r2SCAN gives tetragonal TmCu2Ge2 [No. 139] a ħω_p,a of 4.9 eV and a c-axis plasma frequency of 4.2 eV.